An O atom (bonded to O, and to Ga of the surface) of intact adsorbed O2 on clean GaN(10-10) surface (coverage = 1.01/nm2) was studied in r2SCAN ΔSCF on r2SCAN+rVV10 geometries (remark: not checked against measurements), where its initial-state component of the O 1s binding energy shift with respect to O coordinated by 2 H atoms in gaseous H2O equals 0.24 eV.

Hf replacing Al (Hf_Al) in aluminum nitride (AlN) (charge -1, spin 1, about Cs symmetry, nucleus: Al with 4 N at 1.87 to 1.90 Å, 3.07 Å from the atom with the most spin) was studied in r2SCAN on HSE06 geometries (remark: the ground state is unsure; the isotropic part lacks core polarization), where its ²⁷Al isotropic hyperfine coupling constant equals 16.1 MHz and its ²⁷Al dipolar hyperfine coupling b (A_∥ = a_iso + 2b) equals -0.26 MHz.

a Ta monomer at a close-packed step on Pt(100) was studied in r2SCAN+rVV10 (remark: the adatom is metastable, as it's lower once it enters or rearranges the surface), where its step-foot site energy referenced to the terrace equals -0.512 eV.

The 12 O atoms (those within 4 Å of the defect) at an O vacancy holding one H (charge -1; as H on metal; the missing O was bonded to 2 In and 2 Ga; nearest metals Ga at 1.8 Å, In at 2.3 Å, In at 2.6 Å, Ga at 3.4 Å and Ga at 3.5 Å) in amorphous indium gallium oxide with an atomic In:Ga ratio of 3:1 was studied in DFT (r2SCAN) (remark: not checked against measurements; a learned potential made the glass; the structure isn't a minimum in HSE06; it may ionize in a larger cell; metals trap two of the electrons, and in HSE06 such forms are almost never as stable as charge +1; includes a lasting rearrangement of the glass; without the cell's charged background, about 0.2 eV higher per unit of positive charge), where its mean O 1s ΔBE (initial state, same atoms, defective minus defect-free) equals 0.02 eV.

O interstitial near the amorphous HfO2/amorphous In2O3 interface (interface 1, depth 2.5 Å into a-HfO2, CN(Hf) = 2 and CN(O) = 1 for charge +2, CN(Hf) = 3 for charge -2) was studied in hybrid DFT (HSE06) (remark: one site in one model; includes a wider rearrangement of the stack; the defect moves or rebonds away from this site; not converged with the cell's size; its depth differs with its charge; this method missed its lab check), where its U_eff (q = -1) equals -1.66 eV.

Within RPBE, dinickel silicide (Ni2Si) (Pnma, No. 62) (structure type Co2Si, b < a < c, shear plane (101), shear direction [010], all other σ_ij = 0) (remark: not checked against measurements) is found to have an engineering shear strain γ at the ideal shear strength of 18.8 %.

An In atom (bonded to 6 O; to 5 O without the defect; 3.84 Å from the defect) at an O vacancy holding one H (charge +1; as H on metal; the missing O was bonded to 2 In and 1 Ga; nearest metals Ga at 2.0 Å, In at 2.3 Å, In at 2.7 Å, Zn at 3.7 Å and Ga at 3.8 Å) in amorphous In-Ga-Zn-O (In:Ga:Zn = 10:1:1) was studied in DFT (r2SCAN) (remark: such values missed their lab check, which had only other elements; a learned potential made the glass), where its quadrupole coupling constant C_Q of ¹¹⁵In equals 259 MHz and its electric field gradient asymmetry parameter equals 0.21.

a bilayer of MoSiGeN4 (N-Si-N-Mo-N-Ge-N from the bottom) in AbBcBbA CbBaBbC stacking (site letters run upward through the stack, cations lowercase and anions uppercase) was studied in optB86b-vdW (remark: not checked against measurements), where its valence band edge E_v relative to the vacuum above the top surface equals -5.906 eV and its E_C − E_vac,top equals -5.045 eV.

Within ωB97X-D3(BJ), an intermediate of the gas-phase ligand exchange TaH3Cp2 + AlH3 → TaH4Cp + AlH2Cp (spin singlet, original and newly formed bonds coexisting) is found to have a scissile Ta–C bond distance of 2.65 Å, a Mayer bond order (MBO) of the Ta–C bond cleaved during the reaction of 0.27, a scissile Al–H bond distance of 1.74 Å, a Mayer bond order (MBO) of the Al–H bond cleaved during the reaction of 0.50, a r_Ta–H (bond formed during the reaction) of 1.89 Å and a Mayer bond order (MBO) of the Ta–H bond created during the reaction of 0.46.

the amorphous phase of Ru72W18C10 (generated by melt quenching) was studied in DFT-PBEsol (remark: one sample is partly crystalline; a learned potential made the glass), where its D(E_F) equals 0.84 states/(eV atom).

gaseous NiHI (name: hydridoiodonickel) was studied in binary-encounter-Bethe (BEB) theory on G0W0 levels//ωB97X-D3(BJ) (remark: not checked against measurements), where its Maxwell-averaged electron ionisation rate coefficient ⟨σv⟩ at T_e = 2 eV equals 4.6e-16 m³/s, its Maxwell-averaged electron ionisation rate coefficient ⟨σv⟩ at T_e = 3 eV equals 3.3e-15 m³/s, its Maxwell-averaged electron ionisation rate coefficient ⟨σv⟩ at T_e = 5 eV equals 1.8e-14 m³/s and its Maxwell-averaged electron ionisation rate coefficient ⟨σv⟩ at T_e = 10 eV equals 7.9e-14 m³/s.

Within DFT (r2SCAN), N replacing O adjacent to N replacing O (N_O–N_O) in hexagonal germania (defect charge of 0) is found to have an average net Bader charge of 2 oxygen atoms at a distance of 3.6 Å from the defect centre of -1.26 e, a Bader atomic charge at a single O site (distance to defect centre: 3.8 Å) of -1.26 e, a Bader atomic charge at a single O site (distance to defect centre: 4.3 Å) of -1.26 e, a Bader atomic charge at a single Ge site (distance to defect centre: 4.8 Å) of 2.52 e, a Bader atomic charge at a single O site (distance to defect centre: 5.2 Å) of -1.26 e and a Bader atomic charge at a single O site (distance to defect centre: 5.3 Å) of -1.26 e.

Within rev-vdW-DF2, SnSSe on SnSe2 with the Se plane at the interface (Se-Sn-S upward), AbC CbA stacking (site letters run upward, cations lowercase and anions uppercase, layers constrained to equal in-plane lattice constants) (remark: not checked against measurements) is found to have a potential step (top vacuum minus bottom vacuum) of -318.3 mV.

Na replacing Zn (Na_Zn) in ordered Mg0.5Zn0.5Se (P-4m2, No. 115) (ordered alloy) was studied in DD-RSH-CAM (remark: a lower state may be missing; this method missed its lab check), where its (+/-) thermodynamic transition level above the valence band edge equals 0.68 eV and its (+/-) thermodynamic transition level below the conduction band edge equals 3.07 eV.

Within DFT (r2SCAN), Mg_Sc at the Σ11 (113)[1-10] STGB in L1₂ Al3Sc (solute coverage 0.9 atoms/nm²) is found to have a minimum Mg-Al distance of 2.82 Å, a minimum Mg-Sc distance of 2.87 Å, a net Bader charge of the Mg solute atom of 1.50 e and an expansion normal to the boundary relative to the clean boundary of -0.02 Å.

Within harmonic transition-state theory on optB88-vdW//rev-vdW-DF2, the breakup of surface-bound (CH3)2NNH2 into adsorbed N(CH3)2 and NH2 fragments on the (110) face of molybdenum already carrying 10.7 NH per square nanometer (1.12 nm² surface supercell) (remark: the same calculation in rev-vdW-DF2 missed its lab check on clean surfaces' barriers; any barrier to entering the layer is left out; may be too fast, as any rise to the separated fragments isn't counted; further bonds break past the saddle) is found to have a log10 of the reactive uptake coefficient at 300 °C, excluding site blocking by the layer of -3.3.

the aqueous oxidation of the Si-Si bond of SiF3-SiH2BH3⁻ (a cluster model of boron-doped silicon) by HO2⁻ (3 extra explicit H2O, [etchant] = 1 M, multistep oxidation pathway) was studied in ωB97M-V/C-PCM//B3LYP-D4 (remark: this method missed its lab check; continuum solvation is poor at so high a charge), where its effective activation Gibbs energy at 25 °C (maximum rise above the lowest preceding minimum, reactants included) equals 38.6 kJ mol⁻¹ and its per-bond log10 TST rate (rate in s⁻¹) for 1 M etchant at T = 25 °C equals 6.0.

Within PBEsol on HSE06 geometries, Mg on Al's site next to a vacancy of O in θ-Al2O3 (C2/m) (charge 0, spin 1/2, on the O site with 3 Al at a mean 1.83 Å and the Al site with 6 O at a mean 1.93 Å, about C1 symmetry, nucleus: Al with 5 O at 1.85 to 1.91 Å, 3.45 Å from the atom with the most spin) (remark: this charge is never the stable one; the isotropic part lacks core polarization) is found to have a ²⁷Al isotropic hyperfine coupling constant of 55.4 MHz and a ²⁷Al dipolar hyperfine coupling b (A_∥ = a_iso + 2b) of 6.10 MHz.

O replacing C adjacent to Sc replacing Si (O_C–Sc_Si) in 4H-silicon carbide (P6_3mc, No. 186) (on a hexagonal C lattice site and a quasi-cubic Si lattice site, total spin moment 0 μB in the +1 charge state and 1 μB in the 0 charge state) was studied in DFT (r2SCAN) (remark: such values missed their lab check), where its Franck–Condon shift d_FC in charge state +1, from the geometry of charge state 0 equals 1.05 eV, its Huang–Rhys factor for lattice relaxation after the charge-state change 0 → +1, evaluated in charge state +1 equals 23, its effective vibrational energy ħΩ of the charge +1 state along the +1/0 configuration coordinate equals 44 meV, its effective vibrational energy ħΩ of the charge 0 state along the +1/0 configuration coordinate equals 38 meV and its PL band width W(0 K) for hole capture by the 0 state equals 0.42 eV.

Within transition-state theory on r2SCAN+rVV10, the reaction H2O → OH* + H* (dissociative adsorption) on Ni(111) surface, no adsorbates or surface termination groups (surface cell area 0.83 nm²) (remark: this method missed its lab check on barriers) is found to have a log10 k_ads→TS (k in s⁻¹) at 300 °C of 5.5 and a log10 k_ads→TS (k in s⁻¹) at 400 °C of 6.5.

Within DFT-PBEsol, the band of the bend of SiH bonded to three Si (4 modes per cell) at the reacting site after the step SiH3CH3(g) → SiH3* + CH3* (at two bonded surface atoms (bare Si and bare Si)) on otherwise H-covered Si(110) (1.3 nm² cell) (remark: not checked against measurements; the product may have lower forms; rough, from few k-points) is found to have an in-plane IR intensity per cell (x + y) of 990 km/mol.

Within DFT (r2SCAN), an O atom (bonded to 1 In and 3 Zn; 3.93 Å from the defect) at interstitial H (charge -1; as H on metal; nearest metals Zn at 1.7 Å, Zn at 1.8 Å, Zn at 2.8 Å, Zn at 3.1 Å and In at 3.5 Å) in amorphous In-Zn oxide (In:Zn = 1:1) (remark: not checked against measurements; a learned potential made the glass; usually not the lowest form at this charge; without the cell's charged background, about 0.2 eV higher per unit of positive charge; with the core hole its sign may differ) is found to have an initial-state O 1s binding energy relative to the average for oxygen in the defect-free film of -0.07 eV and a defect-induced initial-state shift in the O 1s binding energy of the same atom of -0.20 eV.

Within ωB97M-V/SMD//B3LYP-D4, the aqueous cleavage of the Ge-O bond of Ge(OH)F2-OSiH3 (a cluster model of SiGe's oxide) by HF with H3O⁺ (3 further explicit waters, etchant at 1 mol/L, its parts already together, associative path) (remark: this method missed its lab check) is found to have a ΔG‡ component at 25 °C from the electronic energy in vacuum of -31.8 kJ mol⁻¹, a solvation contribution to the Gibbs free energy of activation (implicit solvent, 25 °C) of 85.4 kJ mol⁻¹, a zero-point vibrational energy (ZPVE) contribution to the Gibbs energy of activation at 25 °C of -6.9 kJ mol⁻¹, a ΔH‡_thermal (25 °C, excl. ZPE) of 1.0 kJ mol⁻¹ and an activation entropy term −TΔS‡ at 25 °C of -5.0 kJ mol⁻¹.

An ordered monolayer of the carboxylic acid C12H22O2 (R-COOH → RCOO* + ½ H2, R = undec-10-enyl) on W(110) (clean surface) (areal density 4.72 nm⁻², 1-molecule supercell) was studied in rev-vdW-DF2 (remark: not checked against measurements), where its work function of the bare surface equals 5.07 eV.

Within HSE06 on r2SCAN geometries, the recoil ejection of H2O from the surface of rearranged amorphous SiO2 with OH, then modified by adding 1.4 HCl per nm² (outward-normal kick to the whole H2O, not covalently bound, O 2.30 Å below the topmost atom, 1.45 nm² surface cell at 0 K) (remark: not checked against measurements; a learned potential made the glass) is found to have a ΔE for removal of neutral H2O to infinity (all atoms frozen) of 0.83 eV.

The reaction Zn-O + HCl → Zn-Cl + H-O of one molecule with one Zn-O bond in amorphous Zn2SiO4 (at one 3.36 Å bond picked for a low transition state, with the attacked Zn bonded to 3 O, and the leaving O to 1 Si and 2 Zn at angles of 64°, 113° and 139° to the bond) was studied in PBE0-D3(BJ) on r2SCAN+rVV10 geometries (remark: the same calculation in r2SCAN+rVV10 missed its lab check on reaction energies; a learned potential made the glass; other bonds change too; the search is unsure in glasses with a metal; the molecule falls apart with no barrier; the attacked bond doesn't fully break; counted from a lower form of the glass), where its reaction energy ΔE referenced to the isolated molecule and the bare glass, negative if favorable equals -2.01 eV.

Within r2SCAN ΔSCF, an O atom (neighbours Ga at 1.90 Å (which has 4 O), Zn at 2.06 Å (4 O), In at 2.10 Å (4 O), In at 2.29 Å (5 O); 2.2 Å from the defect) at an O vacancy (charge +2; the missing O was bonded to 2 In, 1 Ga and 1 Zn; nearest metals In at 2.1 Å, Zn at 2.3 Å, Ga at 2.5 Å, In at 2.7 Å and In at 3.4 Å) in amorphous In-Ga-Zn-O (In:Ga:Zn = 4:2:3) (remark: not checked against measurements; a learned potential made the glass; without the cell's charged background, about 0.2 eV higher per unit of positive charge) is found to have a XPS chemical shift ΔE_b of the O 1s level relative to its mean in the defect-free film of 0.83 eV.

Within DD-RSH-CAM, a Ni interstitial defect (Ni_i) in rhombohedral LAO (R-3c, No. 167) (remark: a lower state may be missing; the carriers may be the host's own; a charge may not be stable; a further charge may be stable; this method missed its lab check) is found to have a highest stable defect charge state of 4 e.

Within r2SCAN with semicore states, an O atom (bonded to 4 Ga at 1.90 to 2.17 Å) in amorphous In-Ga oxide (In:Ga = 1:2) (defect-free, quenched sample 5) (remark: such values missed their lab check; a learned potential made the glass) is found to have a NQCC C_Q for ¹⁷O of -3.11 MHz.

Within PW6B95-D3(BJ)//ωB97X-D3(BJ), the pre-reaction complex of the gas-phase protolysis SiF4 + (CH3)3CNH2 → SiF3NHC(CH3)3 + HF (singlet state) (remark: not checked against measurements) is found to have an enthalpy change from the free reactants at 298 K of -43.7 kJ mol⁻¹.

Within PBEsol on rescaled r2SCAN geometries, a freestanding NW (wire axis ∥ [110], D = 1.71 nm) of titanium aluminide (TiAl) (P4/mmm, No. 123) (indices of the four-atom cell, 40 atoms per repeat, Al20Ti20) is found to have an electronic density of states at the Fermi energy, N(E_F) of 0.889 states/(eV atom).

Within optB86b-vdW on r2SCAN geometries, Mg replacing Ti (Mg_Ti) in Ti2AlN (P6_3/mmc, No. 194) (remark: not checked against measurements) is found to have a Mg impurity formation energy, referenced to bulk Mg and bulk Ti of 1.93 eV.